{"formula": "tetragonal MoNi2Zn", "sg": "P4/mmm, No. 123", "xc": "PBEsol", "elastic tensor component C13 [GPa]": 169.0, "elastic tensor component C33 [GPa]": 270.2, "elastic tensor component C44 [GPa]": 142.6, "polycrystalline Poisson's ratio ν (Hill average)": 0.298, "longitudinal sound velocity v_l (polycrystalline) [km/s]": 5.975, "transverse wave speed c_T in a polycrystalline solid [km/s]": 3.205}